Ag3Ru(NH3)6(CN)6·2H2O in P-1 by r2SCAN+rVV10 -> onset of opposite-spin states below the top of the valence band 0.08 eV, fully spin-polarised energy range at the bottom of the conduction band 2.23 eV
Mn2O3 in R-3 by r2SCAN+U -> onset of opposite-spin states below the top of the valence band 1.25 eV, fully spin-polarised energy range at the bottom of the conduction band 1.77 eV
SrCaMnF6 in P312 by r2SCAN+U -> onset of opposite-spin states below the top of the valence band 2.60 eV, fully spin-polarised energy range at the bottom of the conduction band 0.37 eV
C18H26CuN4O4S2 in P-1 by r2SCAN+rVV10 -> onset of opposite-spin states below the top of the valence band 0.25 eV, fully spin-polarised energy range at the bottom of the conduction band 1.02 eV
NaCoH2BP2O9 in P21/c by r2SCAN+U -> onset of opposite-spin states below the top of the valence band 0.51 eV, fully spin-polarised energy range at the bottom of the conduction band 1.26 eV
Na3Ce2YS6 in C2/m by DFT-r2SCAN -> onset of opposite-spin states below the top of the valence band 2.05 eV, fully spin-polarised energy range at the bottom of the conduction band 0.13 eV
Ba2AuF6 in Cmce by DFT-r2SCAN -> onset of opposite-spin states below the top of the valence band 1.43 eV, fully spin-polarised energy range at the bottom of the conduction band 1.68 eV
C4H16Cl2CuN4O8 in P-1 by r2SCAN+U+rVV10 -> onset of opposite-spin states below the top of the valence band 1.07 eV, fully spin-polarised energy range at the bottom of the conduction band 2.47 eV
Fe10OF19 in Amm2 by r2SCAN+U -> onset of opposite-spin states below the top of the valence band 0.32 eV, fully spin-polarised energy range at the bottom of the conduction band 1.49 eV
MnCr2TiO6 in R3 by r2SCAN+U -> onset of opposite-spin states below the top of the valence band 0.50 eV, fully spin-polarised energy range at the bottom of the conduction band 0.02 eV
Cs8CmO6 in P-1 by r2SCAN+rVV10 -> onset of opposite-spin states below the top of the valence band 0.71 eV, fully spin-polarised energy range at the bottom of the conduction band 0.45 eV
EuFeP2O7 in P-1 by r2SCAN+U -> onset of opposite-spin states below the top of the valence band 4.16 eV, fully spin-polarised energy range at the bottom of the conduction band 0.52 eV
RbMgVCl6 in C2 by r2SCAN+U+rVV10 -> onset of opposite-spin states below the top of the valence band 1.01 eV, fully spin-polarised energy range at the bottom of the conduction band 1.21 eV
Na2CeTiCl8 in P2/m by r2SCAN+U+rVV10 -> onset of opposite-spin states below the top of the valence band 2.53 eV, fully spin-polarised energy range at the bottom of the conduction band 0.63 eV
Yb2O2(SO4) in C2/c by DFT-r2SCAN -> onset of opposite-spin states below the top of the valence band 0.44 eV, fully spin-polarised energy range at the bottom of the conduction band 5.36 eV
Mn3Ti3Te2O16 in Cm by r2SCAN+U -> onset of opposite-spin states below the top of the valence band 1.16 eV, fully spin-polarised energy range at the bottom of the conduction band 0.01 eV
CsFePO4·6H2O in Imm2 by r2SCAN+U -> onset of opposite-spin states below the top of the valence band 1.51 eV, fully spin-polarised energy range at the bottom of the conduction band 0.08 eV
K5PaF9 in Cmc2_1 by DFT-r2SCAN -> onset of opposite-spin states below the top of the valence band 4.84 eV, fully spin-polarised energy range at the bottom of the conduction band 0.53 eV
Eu2As6O11 in P1 by DFT-r2SCAN -> onset of opposite-spin states below the top of the valence band 3.32 eV, fully spin-polarised energy range at the bottom of the conduction band 0.00 eV
RePOCl8 in Pnma by r2SCAN+rVV10 -> onset of opposite-spin states below the top of the valence band 1.03 eV, fully spin-polarised energy range at the bottom of the conduction band 0.72 eV
C22H32N2NiO10 in P1 by r2SCAN+rVV10 -> onset of opposite-spin states below the top of the valence band 0.10 eV, fully spin-polarised energy range at the bottom of the conduction band 0.88 eV
RbVBr5 in Imm2 by r2SCAN+U+rVV10 -> onset of opposite-spin states below the top of the valence band 0.12 eV, fully spin-polarised energy range at the bottom of the conduction band 0.85 eV
RbKMnCl6 in P312 by r2SCAN+U+rVV10 -> onset of opposite-spin states below the top of the valence band 0.01 eV, fully spin-polarised energy range at the bottom of the conduction band 1.75 eV
BaPu2Se4 in Cmcm by r2SCAN+rVV10 -> onset of opposite-spin states below the top of the valence band 0.04 eV, fully spin-polarised energy range at the bottom of the conduction band 0.20 eV